{"compound": "V4Al5", "space_group": "Fmmm", "system": "(001) surface", "method": "DFT (r2SCAN)", "electron work function [eV]": 4.53}
{"compound": "MoWB", "space_group": "Fmmm", "system": "(101) surface plane", "method": "DFT (r2SCAN)", "electron work function [eV]": 4.04}